Calculated properties

HgTh(AsO$_4$)$_2$ [I-4m2] was studied in r2SCAN with spin-orbit coupling, where its r²SCAN conduction-band-edge Rashba constant equals 0.01 eV Å and its valley splitting energy at the top of the valence band with the r2SCAN meta-GGA equals 0.000 meV.